First-principles data

| Compound | Symmetry | System | Method | Result |
|---|---|---|---|---|
| Fe6GaAl | No. 123 | - | LDA | DOS within ~0.4 eV of EF 0.858 states/eV per atom; spin polarization around the Fermi energy -21.75 %; largest atomic spin magnetic moment 2.258 μ_B |
| KClF2 | R-3m | Se substituting for Cl, 1 in 8 | r2SCAN | a 4.313 Å; lattice parameter c 16.99 Å; average distance from the impurity site to the 2 nearest atoms 1.976 Å; volumetric strain based on volume per atom -0.224 % |
| Zr3TaN4 | No. 166 | neutral nitrogen vacancy defect (VN) (next to 6 Zr), relative to the pure elements, supercell of 32 atoms | MACE-MPA-0 (machine-learned potential) | formation energy E_f 2.7 eV |
| Ni2AuIn4 | - | (10-11) slab, about 7 Å thick, orientation given in the ordered crystal's axes, with silver in place of the outermost indium | WC | DOS within ~0.2 eV of EF 0.540 states/eV per atom |